DFT results

C₁₀H₂₀N₂O₂ (space group P-1) was studied in r²SCAN+rVV10, where its electrons per atom (filled shells, N 2p) equals 3.9 and its band centre from the valence band top (filled shells, N 2p) equals -5.05 eV.
ZnP (space group Pbca) was studied in r2SCAN, where its electrons per atom (filled shells, Zn 3d) equals 10, its band centre from the valence band top (filled shells, Zn 3d) equals -7.50 eV, its electrons per atom (filled shells, P 3p) equals 4.2 and its band centre from the valence band top (filled shells, P 3p) equals -3.72 eV.
Within r2SCAN, C₃Nb₄P (space group P6₃/mmc) is found to have an electrons per atom (filled shells, Nb 4d) of 4.0, an electrons per atom (filled shells, C 2p) of 3.2, a band centre from the Fermi level (filled shells, C 2p) of -4.61 eV, an electrons per atom (filled shells, P 3p) of 3.6 and a band centre from the Fermi level (filled shells, P 3p) of -4.35 eV.
Within r2SCAN, ordered HfGe₀.₅Si₀.₅ (space group Amm2) is found to have an electrons per atom (filled shells, Hf 5d) of 3.3, a band centre from the Fermi level (filled shells, Hf 5d) of -2.88 eV, an electrons per atom (filled shells, Ge 4s) of 1.2, a band centre from the Fermi level (filled shells, Ge 4s) of -10.23 eV, an electrons per atom (filled shells, Ge 4p) of 2.9 and a band centre from the Fermi level (filled shells, Ge 4p) of -4.40 eV.
FeSi₂Y₂ (space group C2/m) was studied in r2SCAN, where its electrons per atom (filled shells, Y 4d) equals 2.2, its band centre from the Fermi level (filled shells, Y 4d) equals -2.31 eV, its electrons per atom (filled shells, Fe 3d) equals 6.8, its band centre from the Fermi level (filled shells, Fe 3d) equals -2.47 eV, its electrons per atom (filled shells, Si 3p) equals 3.1 and its band centre from the Fermi level (filled shells, Si 3p) equals -2.84 eV.
BRh₃Sn (space group P4/mbm) was studied in r2SCAN, where its electrons per atom (filled shells, Rh 4d) equals 8.3, its band centre from the Fermi level (filled shells, Rh 4d) equals -2.77 eV, its electrons per atom (filled shells, Sn 5s) equals 1.3, its band centre from the Fermi level (filled shells, Sn 5s) equals -8.46 eV, its electrons per atom (filled shells, Sn 5p) equals 2.4 and its band centre from the Fermi level (filled shells, Sn 5p) equals -4.17 eV.
Sn5O(PO4)6 (space group R-3) was studied in r2SCAN, where its electrons per atom (filled shells, O 2p) equals 5.0 and its band centre from the valence band top (filled shells, O 2p) equals -2.57 eV.
Within r²SCAN+rVV10, FrKNaSb (space group P-3m1) is found to have an electrons per atom (filled shells, K 3p) of 6.0, a band centre from the valence band top (filled shells, K 3p) of -14.60 eV, an electrons per atom (filled shells, Sb 5s) of 1.8, a band centre from the valence band top (filled shells, Sb 5s) of -7.24 eV, an electrons per atom (filled shells, Sb 5p) of 4.7 and a band centre from the valence band top (filled shells, Sb 5p) of -0.44 eV.
Within r2SCAN, YH3 (space group Fm-3m) is found to have an electrons per atom (filled shells, Y 4d) of 2.0, a band centre from the Fermi level (filled shells, Y 4d) of -5.68 eV, an electrons per atom (filled shells, H 1s) of 1.2 and a band centre from the Fermi level (filled shells, H 1s) of -5.87 eV.
Cu₅Ni₅Sr₂ (space group Pmmm) was studied in r2SCAN, where its electrons per atom (filled shells, Ni 3d) equals 9.0, its band centre from the Fermi level (filled shells, Ni 3d) equals -1.32 eV, its electrons per atom (filled shells, Cu 3d) equals 9.8 and its band centre from the Fermi level (filled shells, Cu 3d) equals -2.94 eV.
GaNd₃NiS₇ (space group P6₃) was studied in r2SCAN, where its electrons per atom (filled shells, Nd 5d) equals 1.8, its electrons per atom (filled shells, Ni 3d) equals 8.5, its band centre from the valence band top (filled shells, Ni 3d) equals -2.19 eV, its electrons per atom (filled shells, Ga 4s) equals 0.9, its band centre from the valence band top (filled shells, Ga 4s) equals -7.78 eV and its electrons per atom (filled shells, Ga 4p) equals 1.7.
LiGaVO4 (space group C2/m) was studied in r²SCAN+U, where its electrons per atom (filled shells, O 2p) equals 5.0 and its band centre from the valence band top (filled shells, O 2p) equals -3.53 eV.
Within r²SCAN+rVV10, C₁₃H₈ClNO₃ (space group P-1) is found to have an electrons per atom (filled shells, N 2p) of 1.8, a band centre from the valence band top (filled shells, N 2p) of -8.08 eV, an electrons per atom (filled shells, Cl 3p) of 5.0 and a band centre from the valence band top (filled shells, Cl 3p) of -3.21 eV.
Within r²SCAN+rVV10, C₁₂H₂F₈N₂S₄ (space group P2₁/c) is found to have an electrons per atom (filled shells, C 2p) of 2.3, a band centre from the valence band top (filled shells, C 2p) of -5.91 eV, an electrons per atom (filled shells, H 1s) of 0.5, a band centre from the valence band top (filled shells, H 1s) of -7.62 eV, an electrons per atom (filled shells, N 2p) of 3.6 and a band centre from the valence band top (filled shells, N 2p) of -5.46 eV.
NaNp₃Rb₄S₈ (space group R-3m) was studied in r²SCAN+rVV10, where its electrons per atom (filled shells, Rb 4p) equals 6.0, its band centre from the Fermi level (filled shells, Rb 4p) equals -11.51 eV, its electrons per atom (filled shells, Np 6d) equals 2.2, its electrons per atom (filled shells, Np 5f) equals 4.0, its band centre from the Fermi level (filled shells, Np 5f) equals -1.15 eV and its electrons per atom (filled shells, S 3p) equals 4.8.
Within r2SCAN, Ge₂IrLaPd (space group P4/nmm) is found to have an electrons per atom (filled shells, La 5d) of 2.1, a band centre from the Fermi level (filled shells, La 5d) of -2.82 eV, an electrons per atom (filled shells, La 4f) of 0.2, a band centre from the Fermi level (filled shells, La 4f) of -2.12 eV, an electrons per atom (filled shells, Ir 5d) of 8.0 and a band centre from the Fermi level (filled shells, Ir 5d) of -3.16 eV.
La2UO6 (space group Immm) was studied in r2SCAN, where its electrons per atom (filled shells, U 5f) equals 2.4, its band centre from the valence band top (filled shells, U 5f) equals -1.61 eV, its electrons per atom (filled shells, O 2p) equals 4.6 and its band centre from the valence band top (filled shells, O 2p) equals -1.80 eV.
Within r²SCAN+rVV10, AcLaSe₄Y₂ (space group P2/m) is found to have an electrons per atom (filled shells, La 5d) of 2.2, an electrons per atom (filled shells, La 4f) of 0.2, a band centre from the Fermi level (filled shells, La 4f) of -2.11 eV, an electrons per atom (filled shells, Y 4d) of 2.1, an electrons per atom (filled shells, Ac 6d) of 2.3 and an electrons per atom (filled shells, Ac 5f) of 0.4.
AlMg₁₄Zn (space group Amm2) was studied in r2SCAN, where its electrons per atom (filled shells, Zn 3d) equals 10, its band centre from the Fermi level (filled shells, Zn 3d) equals -7.45 eV, its electrons per atom (filled shells, Al 3p) equals 3.5 and its band centre from the Fermi level (filled shells, Al 3p) equals -2.75 eV.
Within r2SCAN, Am₂GaO₇Sb (space group Imma) is found to have an electrons per atom (filled shells, O 2p) of 4.9 and a band centre from the valence band top (filled shells, O 2p) of -4.58 eV.
Pd₁₂SbSc₃ (space group P4/mmm) was studied in r2SCAN, where its electrons per atom (filled shells, Sb 5p) equals 3.0 and its band centre from the Fermi level (filled shells, Sb 5p) equals -4.96 eV.
CsLiPuS₃ (space group P2₁/m) was studied in r²SCAN+rVV10, where its electrons per atom (filled shells, Cs 5p) equals 6.0, its band centre from the valence band top (filled shells, Cs 5p) equals -7.86 eV, its electrons per atom (filled shells, Pu 6d) equals 2.4, its electrons per atom (filled shells, Pu 5f) equals 5.0, its band centre from the valence band top (filled shells, Pu 5f) equals -1.28 eV and its electrons per atom (filled shells, S 3p) equals 4.7.
Cl₆CrPbTl (space group P312) was studied in r²SCAN+U+rVV10, where its electrons per atom (filled shells, Tl 6s) equals 2.0, its band centre from the valence band top (filled shells, Tl 6s) equals -2.99 eV, its electrons per atom (filled shells, Tl 6p) equals 0.7, its electrons per atom (filled shells, Pb 6s) equals 2.0, its band centre from the valence band top (filled shells, Pb 6s) equals -6.01 eV and its electrons per atom (filled shells, Pb 6p) equals 1.2.
Within r2SCAN, AlMgY₂ (space group Fm-3m) is found to have an electrons per atom (filled shells, Y 4d) of 2.3, a band centre from the Fermi level (filled shells, Y 4d) of -1.50 eV, an electrons per atom (filled shells, Al 3p) of 2.7 and a band centre from the Fermi level (filled shells, Al 3p) of -1.80 eV.
Within r2SCAN, NbMo2 (space group Fmmm) is found to have an electrons per atom (filled shells, Nb 4d) of 4.2, a band centre from the Fermi level (filled shells, Nb 4d) of -2.12 eV, an electrons per atom (filled shells, Mo 4d) of 5.2 and a band centre from the Fermi level (filled shells, Mo 4d) of -2.53 eV.
Within r2SCAN, RbPrCr2O8 (space group P-3m1) is found to have an electrons per atom (filled shells, O 2p) of 4.7 and a band centre from the valence band top (filled shells, O 2p) of -1.75 eV.
Within r²SCAN+rVV10, C₁₆H₁₂CdN₁₀S₂ (space group P-1) is found to have an electrons per atom (filled shells, H 1s) of 0.7, a band centre from the valence band top (filled shells, H 1s) of -6.51 eV, an electrons per atom (filled shells, S 3p) of 4.4 and a band centre from the valence band top (filled shells, S 3p) of -1.74 eV.
Br₇Cs₃Mn (space group P4/mbm) was studied in r²SCAN+U+rVV10, where its electrons per atom (filled shells, Cs 5p) equals 6.0, its band centre from the valence band top (filled shells, Cs 5p) equals -6.70 eV, its electrons per atom (filled shells, Mn 3d) equals 5.2, its band centre from the valence band top (filled shells, Mn 3d) equals -4.11 eV, its electrons per atom (filled shells, Br 4p) equals 5.5 and its band centre from the valence band top (filled shells, Br 4p) equals -1.41 eV.
IrPZr (space group P2₁/m) was studied in r2SCAN, where its electrons per atom (filled shells, Zr 4d) equals 3.2, its band centre from the Fermi level (filled shells, Zr 4d) equals -3.36 eV, its electrons per atom (filled shells, Ir 5d) equals 7.9, its band centre from the Fermi level (filled shells, Ir 5d) equals -3.71 eV, its electrons per atom (filled shells, P 3p) equals 3.6 and its band centre from the Fermi level (filled shells, P 3p) equals -5.58 eV.
Within r²SCAN+rVV10, Bi₃K₃Te₈U (space group R-3m) is found to have an electrons per atom (filled shells, K 3p) of 6.0, a band centre from the valence band top (filled shells, K 3p) of -14.06 eV, an electrons per atom (filled shells, Bi 6s) of 2.0, a band centre from the valence band top (filled shells, Bi 6s) of -10.56 eV, an electrons per atom (filled shells, Bi 6p) of 2.5 and an electrons per atom (filled shells, U 6d) of 2.4.
Ga₄Rh₃Sr₂Zn (space group P-4m2) was studied in r2SCAN, where its electrons per atom (filled shells, Ga 4p) equals 2.3 and its band centre from the Fermi level (filled shells, Ga 4p) equals -2.75 eV.
Co₂IrNiSc₄ (space group R-3m) was studied in r2SCAN, where its electrons per atom (filled shells, Ir 5d) equals 8.1 and its band centre from the Fermi level (filled shells, Ir 5d) equals -2.94 eV.